{"formula": "CoPdSn4", "sg": "R-3m", "xc": "DFT-r2SCAN", "mean Bader charge on cobalt atoms [e]": -0.47, "mean Bader charge on palladium atoms [e]": -0.86, "mean Bader charge on tin atoms [e]": 0.33}
{"formula": "ordered Hf0.5Ti0.5Zn3", "sg": "P-6m2", "xc": "DFT-r2SCAN", "mean Bader charge on hafnium atoms [e]": 1.36, "mean Bader charge on titanium atoms [e]": 1.27, "mean Bader charge on zinc atoms [e]": -0.44}
{"formula": "La3Sn2O", "sg": "Pnma", "xc": "DFT-r2SCAN", "mean Bader charge on lanthanum atoms [e]": 1.60, "mean Bader charge on tin atoms [e]": -1.70, "mean Bader charge on oxygen atoms [e]": -1.39}
{"formula": "NaCuCl2", "sg": "Pnma", "xc": "DFT-r2SCAN", "mean Bader charge on sodium atoms [e]": 0.89, "mean Bader charge on copper atoms [e]": 0.58, "mean Bader charge on chlorine atoms [e]": -0.73}
{"formula": "SrCu2SnSe4", "sg": "I222", "xc": "r2SCAN+rVV10", "mean Bader charge on strontium atoms [e]": 1.56, "mean Bader charge on copper atoms [e]": 0.33, "mean Bader charge on tin atoms [e]": 1.26, "mean Bader charge on selenium atoms [e]": -0.87}
{"formula": "Fe2Pt2O7", "sg": "Fd-3m", "xc": "r2SCAN+U", "mean Bader charge on iron atoms [e]": 1.93, "mean Bader charge on platinum atoms [e]": 1.64, "mean Bader charge on oxygen atoms [e]": -1.02}
{"formula": "Cu2MnGeTe2S2", "sg": "Fmm2", "xc": "DFT-r2SCAN", "mean Bader charge on copper atoms [e]": 0.39, "mean Bader charge on manganese atoms [e]": 1.09, "mean Bader charge on germanium atoms [e]": 0.85, "mean Bader charge on tellurium atoms [e]": -0.44, "mean Bader charge on sulfur atoms [e]": -0.92}
{"formula": "Ba6BiSb2As", "sg": "P21/c", "xc": "r2SCAN+rVV10", "mean Bader charge on barium atoms [e]": 1.27, "mean Bader charge on bismuth atoms [e]": -1.84, "mean Bader charge on antimony atoms [e]": -1.92, "mean Bader charge on arsenic atoms [e]": -1.92}
{"formula": "Li8As2Po", "sg": "Immm", "xc": "DFT-r2SCAN", "mean Bader charge on lithium atoms [e]": 0.86, "mean Bader charge on arsenic atoms [e]": -2.54, "mean Bader charge on polonium atoms [e]": -1.83}
{"formula": "Rb2TaBr4F2", "sg": "C2/m", "xc": "r2SCAN+rVV10", "mean Bader charge on rubidium atoms [e]": 0.87, "mean Bader charge on tantalum atoms [e]": 2.35, "mean Bader charge on bromine atoms [e]": -0.66, "mean Bader charge on fluorine atoms [e]": -0.73}
{"formula": "RbSr3Br7", "sg": "C2/m", "xc": "r2SCAN+rVV10", "mean Bader charge on rubidium atoms [e]": 0.87, "mean Bader charge on strontium atoms [e]": 1.59, "mean Bader charge on bromine atoms [e]": -0.81}
{"formula": "AgRuF5", "sg": "C2/c", "xc": "DFT-r2SCAN", "mean Bader charge on silver atoms [e]": 0.90, "mean Bader charge on ruthenium atoms [e]": 2.18, "mean Bader charge on fluorine atoms [e]": -0.62}